Calculated properties

With DFT-PBE, we obtain for the (110) facet of θ-Al2O3 (film thickness 8.6 Å) a mean distance to the nearest neighbour of 1.779 Å, a distance between the film's outermost nuclei of 7.907 Å and a shortest distance between two atoms of 1.738 Å.
With DFT-PBE, we obtain for Ti2ZrRuO8 (#71) a density of 5.087 g/cm³, a mean distance to the nearest neighbour of 1.986 Å, a lattice constant a of 6.075 Å, a lattice constant b of 6.665 Å, a lattice constant c of 6.709 Å and a mean distance from Ru to its 6 nearest neighbours of 2.011 Å.
With PET-MAD-S 1.6 (machine-learned potential), we obtain for a neutral Li interstitial in NbP (I41md) (36-atom cell, P-rich) a defect formation energy of 0.76 eV.
Calculations on the (11-20) facet of CaGaGeH (#156) (film thickness 6.2 Å) with DFT-r2SCAN yield an ionization energy of 4.21 eV.